Simulation summary

AgAlTe2 in I-42d (-1.6% biaxial strain in the (110) plane) was studied in AM05, where its energy difference ΔE with respect to the unstrained lattice equals 3.870 meV atom⁻¹ and its avg. in-plane stress (+ = tension) equals -1.274 GPa. Within rigid-ion Morse (force field), B1 baria ((001)-plane biaxial strain: +2.4%, cell clamped out of plane) is found to have an energy difference ΔE with respect to the unstrained lattice of 10.52 meV atom⁻¹ and an avg. in-plane stress (+ = tension) of 3.139 GPa. Fr5CuO2Te in P4/mmm (-3% isotropic strain within the (110) plane) was studied in r2SCAN, where its energy difference ΔE with respect to the unstrained lattice equals 7.477 meV atom⁻¹ and its avg. in-plane stress (+ = tension) equals -1.049 GPa. Within PET-OMAD-S (machine-learned potential), A15 V3Ir in Pm-3n (+3.6% biaxial strain in the (111) plane) is found to have an energy difference ΔE with respect to the unstrained lattice of 39.28 meV atom⁻¹ and an avg. in-plane stress (+ = tension) of 12.58 GPa. Si5C in P3m1 (-0.8% biaxial strain in the (0001) plane) was studied in Tersoff (force field), where its energy difference ΔE with respect to the unstrained lattice equals 1.556 meV atom⁻¹ and its avg. in-plane stress (+ = tension) equals -1.931 GPa. Within PBEsol, BaYSe2F in P4/mmm (-3% isotropic strain within the (001) plane) is found to have an energy difference ΔE with respect to the unstrained lattice of 24.91 meV atom⁻¹ and an avg. in-plane stress (+ = tension) of -5.391 GPa. Within r2SCAN, BaSrMgB2S6 in Cm (+2% isotropic strain within the (100) plane) is found to have an energy difference ΔE with respect to the unstrained lattice of 5.729 meV atom⁻¹ and an avg. in-plane stress (+ = tension) of 2.015 GPa. Within WC, B20 RuGe (uniaxial strain ∥ [001]: -3%) is found to have an energy difference ΔE with respect to the unstrained lattice of 7.177 meV atom⁻¹ and a uniaxial stress (tension positive) of -5.441 GPa.